Within r²SCAN+rVV10, Au4HgIn3 (space group Pmm2) is found to have a V/N of 21 A^3/atom.

Bi1 Ca2 F1 (space group P2_1/c, No. 14) was studied in Boltzmann equation in r²SCAN, where its coherence fraction κ_C/(κ_P + κ_C) at 300 K from r2SCAN BTE calculations equals 13.98 %, its anisotropy factor κ_lat(max)/κ_lat(min) at T = 300 K from the BTE with the r2SCAN meta-GGA equals 1.28, its lattice thermal conductivity along the least conductive direction at 300 K (BTE, r2SCAN) equals 1.15 W m-1 K-1, its r2SCAN BTE mode-averaged phonon linewidth normalized by frequency at 300 K equals 4.13 % and its κ_l,avg (300 K, phonon BTE, r2SCAN) equals 1.31 W m-1 K-1.